- Y2Pt6Al [C2/m], (001) surface, 6.0 Å film: PBEsol electronic DOS in a window of about ±0.2 eV centered on the Fermi energy 0.595 states/eV per atom
- FePt₈, thin film exposing the (100) face, approximately 8 Å thick, {110} in cubic notation: PBEsol electronic DOS in a window of about ±0.2 eV centered on the Fermi energy 1.337 states/eV per atom, spin polarization P close to the Fermi level -3.10 %, largest local magnetic moment (spin contribution) 3.245 μ_B
- Ba₂ZnIn [#225]: AM05 electronic DOS in a window of about ±0.2 eV centered on the Fermi energy 0.754 states/eV per atom, mean Fermi speed 4.861 10⁵ m/s
- Sc4GaGeC2 [P-6m2]: HISS electronic DOS in a window of about ±0.2 eV centered on the Fermi energy 0.165 states/eV per atom
- Y₂PtTe [#160], (112̄0) facet, t_film = 8.3 Å: r2SCAN electronic DOS in a window of about ±0.2 eV centered on the Fermi energy 0.362 states/eV per atom
- MnPSe₄ [#12]: rVV10 electronic DOS in a window of about ±0.2 eV centered on the Fermi energy 0.249 states/eV per atom, spin polarization P close to the Fermi level -7.31 %, largest local magnetic moment (spin contribution) 2.588 μ_B
- Sr2Cu [I4/mcm], (101) surface, 7.7 Å film: HSEsol electronic DOS in a window of about ±0.2 eV centered on the Fermi energy 0.589 states/eV per atom
- TaNbGe [#62], (001) facet, t_film = 12.7 Å: HSE06 electronic DOS in a window of about ±0.2 eV centered on the Fermi energy 0.435 states/eV per atom
- Co₃Zn [#166], (101̄0) facet, t_film = 5.8 Å: HSE06 electronic DOS in a window of about ±0.2 eV centered on the Fermi energy 0.246 states/eV per atom, spin polarization P close to the Fermi level 14.35 %, largest local magnetic moment (spin contribution) 2.240 μ_B
- PdAl4Si [R-3m], (11-20) surface, 4.2 Å film: PBEsol (remark: doubtful) electronic DOS in a window of about ±0.2 eV centered on the Fermi energy 0.437 states/eV per atom
- LaNi2Ga [R-3m]: MS-B86bl electronic DOS in a window of about ±0.2 eV centered on the Fermi energy 0.720 states/eV per atom, mean Fermi speed 3.918 10⁵ m/s
- BaAgSi [P63/mmc], (11-20) surface, 10.9 Å film: HISS electronic DOS in a window of about ±0.2 eV centered on the Fermi energy 0.661 states/eV per atom